DFT results

r2SCAN predicts that MgPd₂ (Pnma, No. 62) has a phonon-limited resistivity at 300 K along the best direction in r2SCAN, with any correction for spin-orbit coupling of 4.15 μΩ cm. HSE06, of the electrons alone, at long wavelengths gives W₃Sb₂O₁₂ (P2₁/c, No. 14) a birefringence of 0.117 and a refractive index of 1.972. r2SCAN gives a CaPd₃Si₂(201) slab (C2/m, No. 12) a work function of 3.0 eV. r2SCAN gives Ba2SrB18 (P4/mmm) a formation energy of -0.5 eV per atom. r²SCAN+rVV10 gives La₂NiZn (P2₁/m, No. 11) a width of the hyperbolic range of photon energy of 0.00 eV, a chroma C* of 3, a lightness L* of 80, a redness a* of -1, a yellowness b* of 3 and a least plasma energy over polarisations of 2.15 eV. MPB, on r²SCAN with the gap of HSE06 predicts that PbTi2SnO6 (Amm2) has a shortest wavelength at which a waveguide's dispersion is anomalous of 663 nm. HSE06+D3 gives IrTe₆Cl₃ (R3̄c, No. 167) a calculated least direct gap of 1.99 eV, a density of 6.46 g/cm³ and an energy above competing phases of -4 meV/atom. r²SCAN+rVV10 gives a Sr₁₄Nb₆O₂₉(011) slab (P1, No. 1) (remark: perhaps lowered by a distortion) a surface energy of 1.0 J/m².